{"formula": "corundum (Al2O3)", "case": "Mg_{Al}-Mg_{Al}, charge -1, spin 1/2, about C1 symmetry, nucleus: Mg with 6 O at 1.95 to 2.06 Å, part of the defect, 2.02 Å from the atom with the most spin", "xc": "r2SCAN on HSE06 geometries", "²⁵Mg quadrupolar coupling constant CQ [MHz]": 4.92, "Voronoi spin population of the atom [electrons]": -0.002}
{"formula": "MgO", "case": "Ga_{Mg}-Li_{Mg}, charge -1, spin 1/2, about C2v symmetry, nucleus: Mg with 6 O at 2.05 to 2.11 Å, 4.23 Å from the atom with the most spin, mean of 2 alike", "xc": "DFT-HSE06", "remark": "this charge is never the stable one", "²⁵Mg quadrupolar coupling constant CQ [MHz]": -2.15, "electric field gradient asymmetry parameter": 0.08, "Voronoi spin population of the atom [electrons]": 0.009, "local s-channel spin population (PAW-sphere projection) [electrons]": 0.003, "p-orbital spin population in the atom's PAW sphere [electrons]": 0.002, "Nd↑ − Nd↓ in the atom's PAW sphere [electrons]": 0.001}